Computed values

| Formula | Space group | Functional | Energy above the convex hull [meV/atom] | Cohesive energy of the solid [eV atom⁻¹] | Mass density [g/cm^3] | Formation energy per atom including spin-orbit coupling [eV atom⁻¹] |
|---|---|---|---|---|---|---|
| RbMnAuTe2 | Cmme | r²SCAN+rVV10 | 20 | 3.31 | 6.19 | -0.670 |